According to HSE06, a rhenium substitutional in α-Ge (in its lowest form at each charge) (remark: a charge isn't stable at this strain) has a formation energy shift for q = 0 under +2% in-plane biaxial strain on (001), energetically preferred orientation of -27 meV.